DFT results

MACE-MPA-0 (machine-learned potential) gives tantalum trioxide [Pm-3m, no. 221] a cell volume per atom of 15.7 Å³ per atom. WC predicts that BaAg2MnTe4 [I222, no. 23] (remark: doubtful: it includes the strain energy of another functional's geometry) has a ΔHf of -0.39 eV per atom. DFT-r2SCAN predicts that Ta2Cr3C2N3 [P3m1] (-2.25% biaxial strain in the (0001) plane) has a perpendicular strain ε⊥ along the (0001) normal of 0.982 %. LAK gives RuCo4Al5 [Cmmm] (remark: doubtful: it includes the strain energy of another functional's geometry) a ΔHf of -0.50 eV per atom.